Simulation summary

With HSE06, we obtain for the (100) surface plane of La$_{2}$Rh$_{2}$Au (space group #127) (3.7 Å thick) a work function φ of 2.67 eV.
Calculations on the (110) surface plane of BaPdIn (space group #198) (10.1 Å thick) with HSE06 yield a work function φ of 2.46 eV.
Calculations on the (0001) surface plane of Mn (space group #194) (15.9 Å thick) with vdW-DF3-opt1 yield a work function φ of 5.32 eV. As measured, Mn (I-43m) has a work function of 3.83 eV (average of many determinations).
With HSE06, we obtain for the (110) surface plane of LaPdIn$_{4}$ (space group #63) (4.4 Å thick) a work function φ of 3.77 eV.